Computed values

According to PBEsol, Ge incorporated on the Al sublattice (Ge_Al) in γ′-Ni3Al (11.1% Ge) has a density of states within about 0.4 eV of the Fermi energy of 0.947 states/eV per atom, a spin polarisation near the Fermi level of -21.47 %, a total spin moment per cell of 5.467 μB and a largest single-site spin moment (m_max) of 0.226 μB.
At the rVV10 level, Sn substituting for Pt in Pt3In7 (Im-3m) (1 in 12) shows a density of states within about 0.4 eV of the Fermi energy of 0.272 states/eV per atom.
According to r2SCAN, Ta2WCo9 (#123) has a density of states within about 0.4 eV of the Fermi energy of 0.760 states/eV per atom.
At the BEEF-vdW level, the neutral Nb vacancy (V_Nb) in Nb2Pd9Zn (#123) (24-atom cell) shows a density of states within about 0.4 eV of the Fermi energy of 0.674 states/eV per atom.
According to LDA, a neutral V vacancy (site 1 of 3) in MoV3Se8 (Pm) (24-atom cell) has a density of states within about 0.4 eV of the Fermi energy of 0.583 states/eV per atom, a total spin moment per cell of 0.004 μB and a largest single-site spin moment (m_max) of 0.001 μB.
At the HLE17 level, Hf incorporated on the Sc sublattice (Hf_Sc) (next to 4 Cu, 7 Ga and 4 Sc) in Sc3Cu2Ga3 (#63) (1 in 18) shows a density of states within about 0.4 eV of the Fermi energy of 0.792 states/eV per atom.
According to r2SCAN, the neutral Al vacancy (V_Al) in cubic Laves phase YbAl2 (24-atom cell) (remark: doubtful: the average over energy may be far from the value at the Fermi level itself, and can even change the other way) has a density of states within about 0.4 eV of the Fermi energy of 3.145 states/eV per atom.
According to r2SCAN, Sc6GeTe5 (C2/m) has a density of states within about 0.4 eV of the Fermi energy of 0.550 states/eV per atom, a modulus of rigidity (Hill average) of 37.46 GPa, a VRH Young's modulus of 94.17 GPa, a Voigt-Reuss-Hill Poisson ratio ν_VRH of 0.257, a polycrystalline P-wave velocity of 4.586 km s⁻¹ and a polycrystalline shear wave velocity of 2.623 km s⁻¹.
At the v2-sregTM level, the neutral Au vacancy (V_Au) (next to 6 Au, 3 In and 5 Sc) in Sc2Au3In (#164) (36-atom cell) shows a density of states within about 0.4 eV of the Fermi energy of 0.536 states/eV per atom.
At the optB88-vdW level, Nb3W5 (#229) shows a density of states within about 0.4 eV of the Fermi energy of 0.528 states/eV per atom.
At the PBEsol level, Fe substituting for V (next to 4 Mo, 4 Pd and 6 V) in V3Mo2Pd (P4/mmm) (1 in 12) shows a density of states within about 0.4 eV of the Fermi energy of 0.967 states/eV per atom and a largest single-site spin moment (m_max) of 2.329 μB.
At the HSE06 level, ZrB12 (Fm-3m) shows a density of states within about 0.4 eV of the Fermi energy of 0.086 states/eV per atom.
According to LDA, the neutral Sc vacancy (V_Sc) in Sc2ZrO (#65) (36-atom cell) has a density of states within about 0.4 eV of the Fermi energy of 0.955 states/eV per atom.
According to PBEsol, Sb substituting for Te (next to 1 Pt and 2 V) in a sheet of PtV2Te6 (1 in 18) has a density of states within about 0.4 eV of the Fermi energy of 0.654 states/eV per atom, a spin polarisation near the Fermi level of -9.49 % and a largest single-site spin moment (m_max) of 1.054 μB.
According to HSE12, a neutral Ta vacancy (site 2 of 2) in Ta2TiC3 (P-3m1) (48-atom cell) has a density of states within about 0.4 eV of the Fermi energy of 0.183 states/eV per atom.
At the GAM level, CoNi3Ge2Si2 (#38) shows a density of states within about 0.4 eV of the Fermi energy of 0.290 states/eV per atom.